Calculated properties

SrSc2Hf2Sb2S [I4/mmm] by r2SCAN -> surface energy of the lowest termination of the easiest face 0.48 J/m², work function of the lowest termination of the easiest face 1.33 eV
V2WO8 (vanadium tungsten oxide) [P-3m1, trigonal] by r²SCAN+D4 -> bulk modulus 45 GPa
Cu2Sr4NaSi2Cl3 [R-3m, rhombohedral] by r²SCAN+rVV10 -> volume 24.6 Å³ per atom
GaBa2SbO6 [Fm-3m, cubic] by HSE06 -> computed least direct gap 2.26 eV, computed band gap with spin-orbit coupling 2.26 eV, density 7.18 g/cm³, energy above competing phases 26 meV/atom
LiNa3P2O7 [C2221, orthorhombic] by HSE06 -> computed least direct gap 7.17 eV
AgBa4AsSe2 [P4/mmm, tetragonal], neutral vacancy on the silver sublattice (V(Ag)), Ag-rich chemical potentials by r²SCAN+rVV10 -> formation energy -0.33 eV
NiP (nickel phosphide) [Cmcm, orthorhombic], (130) slab by the study of adsorption in HSE06+D4 (starting from r²SCAN's structures) -> adsorption energy of H by HSE06+D4 -0.67 eV, adsorption energy of S by HSE06+D4 -0.69 eV, adsorption energy of H less that of S by HSE06+D4 0.02 eV
SrIr2 [Fd-3m] by r2SCAN -> surface energy of the lowest termination of the easiest face 0.96 J/m², work function of the lowest termination of the easiest face 1.55 eV